Computed values

Crystal	Space group	Functional	Volume [Å³/atom]
In3B2As5	Imm2	r2SCAN	22